formula; space group; theory; least pitch of two waveguides at 450 nm [nm]
monoclinic PbBi2MgTi2O9; Cm; MPB, on r2SCAN with the gap of HSE06; 571